Calculated properties

Compound; Symmetry; Functional; Remark; Surface energy γ [J m-2]
Cd3O2S14Zn13 (101); P-4m2; DFT-r2SCAN; may be polar; 0.63